DFT results

WMoS<sub>3</sub>Se (Cm), +4.5% shear, axes [001] and [010]; GFN1-xTB (tight binding) (remark: doubtful: it relaxed to a cell whose proportions differ from the given one's by over 8%); E<sub>strained</sub> − E<sub>unstrained</sub> 7.711 meV atom⁻¹; stress in shear 3.117 GPa
lithium hexafluoroplatinate(IV) (Li<sub>2</sub>PtF<sub>6</sub>) (P4<sub>2</sub>/mnm), (001) in-plane biaxial strain of +3%; DFT-PBE; E<sub>strained</sub> − E<sub>unstrained</sub> 5.974 meV atom⁻¹; mean in-plane stress σ<sub>∥</sub> (positive = tensile) 2.590 GPa
beta-silicon carbide, (111) in-plane biaxial strain of +2%; DFT-PBEsol; E<sub>strained</sub> − E<sub>unstrained</sub> 14.52 meV atom⁻¹; mean in-plane stress σ<sub>∥</sub> (positive = tensile) 10.88 GPa
ScGaN<sub>2</sub> (R-3m), (10-10) in-plane biaxial strain of -0.5%; optB88-vdW; E<sub>strained</sub> − E<sub>unstrained</sub> 0.622 meV atom⁻¹; mean in-plane stress σ<sub>∥</sub> (positive = tensile) -1.908 GPa